With r2SCAN, we obtain for non-crystalline In-Sb oxide with In and Sb in a 5:1 molar ratio (remark: a learned potential made the glass; not checked against measurements) a fraction of In atoms with coordination number 4 of 4 %, a fraction of In atoms with coordination number 5 of 38 %, a fraction of In atoms with coordination number 6 of 55 % and a fraction of In atoms with coordination number 7 of 3 %.

With r2SCAN, we obtain for amorphous indium-gallium-zinc oxide with a cation ratio of In:Ga:Zn = 2:1:1 (remark: a learned potential made the glass) a fraction of In atoms with coordination number 4 of 4 %, a fraction of In atoms with coordination number 5 of 44 %, a fraction of In atoms with coordination number 6 of 51 % and a fraction of In atoms with coordination number 7 of 1 %.

Calculations on amorphous indium-gallium-zinc oxide with a cation ratio of In:Ga:Zn = 10:1:1 with r2SCAN (remark: a learned potential made the glass) yield a fraction of In atoms with coordination number 4 of 2 %, a fraction of In atoms with coordination number 5 of 47 %, a fraction of In atoms with coordination number 6 of 49 % and a fraction of In atoms with coordination number 7 of 2 %.

With r2SCAN, we obtain for non-crystalline In-Ga oxide with In and Ga in a 1:1 molar ratio (remark: a learned potential made the glass) a fraction of In atoms with coordination number 4 of 2 %, a fraction of In atoms with coordination number 5 of 45 %, a fraction of In atoms with coordination number 6 of 51 % and a fraction of In atoms with coordination number 7 of 2 %.

Calculations on non-crystalline In-Y oxide with In and Y in a 5:1 molar ratio with r2SCAN (remark: a learned potential made the glass; not checked against measurements) yield a fraction of In atoms with coordination number 4 of 2 %, a fraction of In atoms with coordination number 5 of 39 %, a fraction of In atoms with coordination number 6 of 58 % and a fraction of In atoms with coordination number 7 of 1 %.